{"compound": "YSc3AlN5", "space_group": "#44", "method": "GGA-PBE", "remark": "doubtful: the gap is so narrow that the bands may be inverted", "mean electron mass [electron masses]": 0.27}
{"compound": "ordered Zr0.75Ti0.25O2", "space_group": "#121", "method": "GGA-PBEsol", "remark": "doubtful", "mean electron mass [electron masses]": 2.75}
{"compound": "ordered In0.5Ga0.5Se", "space_group": "#160", "system": "2D form, 2-layer stack", "method": "DFT-LDA", "mean electron mass [electron masses]": 0.13}
{"compound": "KRb5F6", "space_group": "#12", "method": "r²SCAN", "mean electron mass [electron masses]": 0.49}
{"compound": "GaTe", "space_group": "#160", "system": "2D form, number of layers: 1", "method": "DFT-LDA", "mean electron mass [electron masses]": 0.26}
{"compound": "Li6CdCl8", "space_group": "#225", "method": "r²SCAN", "mean electron mass [electron masses]": 0.50}
{"compound": "Cd2Zn8S8TeSe", "space_group": "#6", "method": "GLLB-SC", "mean electron mass [electron masses]": 0.18}
{"compound": "Na3LiCr2O8", "space_group": "#38", "method": "GGA-PBEsol", "remark": "doubtful", "mean electron mass [electron masses]": 4.41}
{"compound": "beta-GaS", "space_group": "#194", "system": "2D form, number of layers: 1", "method": "PBE+D3(BJ)", "remark": "doubtful", "mean electron mass [electron masses]": 0.54}
{"compound": "K2AlInTe4", "space_group": "#121", "method": "revPBE+SOC", "mean electron mass [electron masses]": 0.33}
{"compound": "In4TeSeS2", "space_group": "#6", "system": "2D form, 2-layer stack", "method": "rev-vdW-DF2", "mean electron mass [electron masses]": 0.17}
{"compound": "ScInN2", "space_group": "Pmmn", "method": "LAK", "remark": "doubtful", "mean electron mass [electron masses]": 0.99}
{"compound": "TaNbP2O10", "space_group": "#99", "method": "LAK", "mean electron mass [electron masses]": 1.71}
{"compound": "Cs2PdHgICl5", "space_group": "#107", "method": "PW91", "mean electron mass [electron masses]": 0.71}
{"compound": "Ti4PdPt3Sn3Si", "space_group": "#160", "method": "r²SCAN", "mean electron mass [electron masses]": 1.36}
{"compound": "MoO3-II", "space_group": "#11", "system": "2D form, 2-layer stack", "method": "rev-vdW-DF2", "mean electron mass [electron masses]": 0.61}